With MACE-MPA-0 (machine-learned potential), we obtain for a (100) slab of monoclinic Pd₇Au₃ in #12 (thickness t = 14.0 Å) an E_surf of 1.40 J m-2.
With r²SCAN, we obtain for the (100) surface of Au3Al2 in Pnma (11.9 Å film) an E_surf of 1.31 J m-2.